Simulation summary

* Si (space group Fd-3m), periodically ordered alloy containing 1 As_Si per 16 Si lattice sites, Si15As (F-43m), uncharged cell: PBEsol average cell edge a reduced to the host unit cell 5.439 Å